We ran DFT (r2SCAN) on low-density amorphous InGaZnO4 (5.24 g/cm³) with one O atom replaced by N (charge -1, as a nitride ion, with N bonded to Ga at 1.85 Å, Ga at 1.87 Å, Zn at 1.91 Å, Zn at 2.10 Å) (remark: a learned potential made the glass) and found that its wavenumber of the highest harmonic normal mode of the defect in a frozen host is 738 cm-1 and its Bader charge on that N atom is -1.58 e. When F on O's site in amorphous In-Ga-Zn oxide (In:Ga:Zn = 2:3:1) (charge -1, as a fluoride ion, with two electrons trapped near it, with F bonded to Ga at 2.09 Å, In at 2.14 Å) is calculated with DFT (r2SCAN) (remark: a learned potential made the glass), the wavenumber of the highest harmonic normal mode of the defect in a frozen host is 377 cm-1 and the Bader charge on that F atom is -0.82 e.